DFT results

Compound & Symmetry & Case & Functional & Remark & Result \\
\hline
single Ca atom on free-standing monolayer 1H-TaS2 with one S of the top layer substituted by O & - & - & RPBE on rev-vdW-DF2 geometries & the same calculation in r2SCAN+rVV10 missed its lab check & E_ads at the most favorable site, referenced to the isolated atom, positive for binding 4.66 eV; energy of the transition state for crossing the sheet, with the free atom as zero 0.52 eV; energy relative to an adatom on the pristine sheet at its deepest site -0.48 eV; relative energy of the pass-through transition state (zero: adatom on pristine sheet) 4.70 eV \\
one H atom on free-standing graphene with a four-atom hole (one C and its three neighbours) & - & - & rev-vdW-DF2 on r²SCAN+rVV10 geometries & barely checked against measurements & adsorption energy E_ads at the most favourable site (referenced to the free atom, positive means bound) 2.74 eV; ΔE relative to ½ H2, deepest site -0.32 eV; deepest-site energy referenced to an adatom on the defect-free sheet -1.80 eV \\
one Sc atom on free-standing graphene with a divacancy whose 4 rim atoms are alternately substituted by N and O & - & - & HSE06+rVV10 on r²SCAN+rVV10 geometries & the same calculation in r2SCAN+rVV10 missed its lab check & E_ads at the most favorable site, referenced to the isolated atom, positive for binding 5.13 eV; energy of the transition state for crossing the sheet, with the free atom as zero -4.42 eV; energy relative to an adatom on the pristine sheet at its deepest site -3.93 eV; relative energy of the pass-through transition state (zero: adatom on pristine sheet) -3.22 eV \\
one Ta atom on free-standing pristine monolayer 1H-WSe2, at 2% biaxial tension & - & - & RPBE on r²SCAN+rVV10 geometries & the same calculation in r2SCAN+rVV10 missed its lab check & E_ads at the most favorable site, referenced to the isolated atom, positive for binding 3.41 eV \\
copper & Fm-3m & substitutional Co-S pair (both on Cu sites), supercell of 108 sites, pair distance 3.59 Å, ideal sites 3.57 Å apart, 4 shared host neighbours & r²SCAN & this method missed its lab check on indium's pairs in Cu and Ag; a lower filling of the d orbitals may be missing & Eb (positive if bound) -0.062 eV \\
Ru & P63/mmc & Ti-B pair (Ti on Ru's site and interstitial B), 96-site supercell, 3.57 Å apart, sharing 2 host neighbours, B beside 6 Ru & PBEsol on rescaled r²SCAN geometries & not checked against measurements & Eb (positive if bound) 0.087 eV \\
Mo & Im-3m & Al-H pair (Al on Mo's site and interstitial H), 108-site supercell, 2.83 Å apart, sharing 2 host neighbours, H beside 4 Mo & RPBE on rescaled r²SCAN geometries & not checked against measurements & Eb (positive if bound) 0.095 eV \\
one N atom on free-standing monolayer h-BN with a six-atom hole (one ring) & - & - & HSE06-D3(BJ) on r²SCAN+rVV10 geometries & barely checked against measurements & adsorption energy E_ads at the most favourable site (referenced to the free atom, positive means bound) 4.73 eV; ΔE relative to ½ N2, deepest site 0.14 eV; deepest-site energy referenced to an adatom on the defect-free sheet -4.53 eV \\
one C atom on free-standing graphene with a single C vacancy whose 3 rim atoms are replaced by N & - & - & rev-vdW-DF2 on r²SCAN+rVV10 geometries & barely checked against measurements & adsorption energy E_ads at the most favourable site (referenced to the free atom, positive means bound) 7.72 eV; deepest-site energy referenced to an adatom on the defect-free sheet -6.38 eV \\
NiSi & Pnma & Ge-O pair (Ge on Si's site and O off-centre on a vacant Ni site), MnP type structure, 96-site supercell, 4.56 Å apart, on lattice sites 3.48 Å apart, sharing no host neighbours, O beside 3 Si & r²SCAN & not checked against measurements; may include binding to the vacancy beside O & Eb (positive if bound) -0.021 eV \\
one Cr atom on free-standing pristine monolayer 1H-MoS2, at 6% biaxial tension & - & - & rev-vdW-DF2 on r²SCAN+rVV10 geometries & the same calculation in r2SCAN+rVV10 missed its lab check & E_ads at the most favorable site, referenced to the isolated atom, positive for binding 2.06 eV; energy of the transition state for crossing the sheet, with the free atom as zero -1.29 eV \\
one C atom on free-standing pristine monolayer 1H-MoS2 & - & - & RPBE-D3(0) on r²SCAN+rVV10 geometries & barely checked against measurements; a lower state that displaces an atom of the sheet isn't counted & adsorption energy E_ads at the most favourable site (referenced to the free atom, positive means bound) 2.63 eV \\
1T-HfS2 monolayer, free-standing, with one top-side S point vacancy and one Pb atom & - & - & r²SCAN+rVV10 & this method missed its lab check & E_ads at the most favorable site, referenced to the isolated atom, positive for binding 2.92 eV; energy of the transition state for crossing the sheet, with the free atom as zero 1.79 eV; adsorption energy at the most stable site relative to bulk Pb, negative if more stable than the bulk 0.18 eV; energy of the penetration transition state referenced to bulk Pb 4.89 eV; energy relative to an adatom on the pristine sheet at its deepest site -1.08 eV; relative energy of the pass-through transition state (zero: adatom on pristine sheet) 3.63 eV \\
one Ga atom on free-standing monolayer 1T-PtSe2 with two Se vacancies, one in each face and as close as they can be & - & - & rev-vdW-DF2 on r²SCAN+rVV10 geometries & the same calculation in r2SCAN+rVV10 missed its lab check; may not be converged & E_ads at the most favorable site, referenced to the isolated atom, positive for binding 3.63 eV; energy of the transition state for crossing the sheet, with the free atom as zero -2.73 eV; energy relative to an adatom on the pristine sheet at its deepest site -1.91 eV; relative energy of the pass-through transition state (zero: adatom on pristine sheet) -1.01 eV \\
one Sr atom on suspended single-layer 1T-HfS2 with a closest-spaced pair of V_S, one per face & - & - & r²SCAN+rVV10 & this method missed its lab check & E_ads at the most favorable site, referenced to the isolated atom, positive for binding 3.41 eV; energy of the transition state for crossing the sheet, with the free atom as zero -1.30 eV; adsorption energy at the most stable site relative to bulk Sr, negative if more stable than the bulk -1.44 eV; energy of the penetration transition state referenced to bulk Sr 0.68 eV; energy relative to an adatom on the pristine sheet at its deepest site 0.26 eV; relative energy of the pass-through transition state (zero: adatom on pristine sheet) 2.37 eV \\
one Y atom on suspended single-layer 1T-HfSe2 with a closest-spaced pair of V_Se, one per face & - & - & RPBE on r²SCAN+rVV10 geometries & the same calculation in r2SCAN+rVV10 missed its lab check; the empty opening is metastable & E_ads at the most favorable site, referenced to the isolated atom, positive for binding 3.85 eV; energy relative to an adatom on the pristine sheet at its deepest site -0.11 eV \\
ruthenium aluminide & Pm-3m & complex of two manganese atoms replacing two aluminum atoms, CsCl type, 108-site supercell, r = 3.02 Å (lattice-site distance 2.98 Å), 4 common host neighbours, ferromagnetic configuration & PBEsol on rescaled r²SCAN geometries & not checked against measurements; the lone Mn would take another site where the host is poor in Ru & Eb (positive if bound) -0.090 eV \\
one Li atom on free-standing monolayer h-BN with a single B vacancy, at 4% biaxial tension & - & - & rev-vdW-DF2 on r²SCAN+rVV10 geometries & the same calculation in r2SCAN+rVV10 missed its lab check & E_ads at the most favorable site, referenced to the isolated atom, positive for binding 5.18 eV; energy of the transition state for crossing the sheet, with the free atom as zero -4.25 eV; energy relative to an adatom on the pristine sheet at its deepest site -5.00 eV; relative energy of the pass-through transition state (zero: adatom on pristine sheet) -4.07 eV \\
single Ta adatom on a free-standing pristine 1T-PtSe2 monolayer & - & - & RPBE on r²SCAN+rVV10 geometries & the same calculation in r2SCAN+rVV10 missed its lab check; may not be converged; at its deepest site the atom has taken the place of one Pt, which it pushed off & E_ads at the most favorable site, referenced to the isolated atom, positive for binding 6.65 eV \\
CuAl2 & I4/mcm & Ru-N pair (Ru on Cu's site and interstitial N), θ phase structure, 96-site supercell, 3.22 Å apart, sharing 2 host neighbours, N beside 4 Al & PBEsol on rescaled r²SCAN geometries & not checked against measurements & Eb (positive if bound) -0.126 eV \\
individual C atom on a defect-free, free-standing trigonal prismatic (1H) WS2 monolayer & - & - & rev-vdW-DF2 on r²SCAN+rVV10 geometries & barely checked against measurements; a lower state that displaces an atom of the sheet isn't counted & adsorption energy E_ads at the most favourable site (referenced to the free atom, positive means bound) 3.00 eV \\